Simulation summary

When a neutral Rh vacancy (11-fold site) in HfRh6Ge3P (P-6m2) (33-atom cell, from the pure elements) is calculated with PET-OMAD-S (machine-learned potential), the energy of formation is 1.40 eV.

When nitrogen substituting for oxygen (NO) (3-fold site) in antarcticite (CaH₁₂O₆Cl₂) (substitution level 1/12) is calculated with DFT-HSE06, the unit-cell parameter a is 7.920 angstrom, the c-axis length is 4.031 angstrom, the mean dopant-site bond length (CN = 2) is 1.024 angstrom and the volume change per atom is 0.397 %.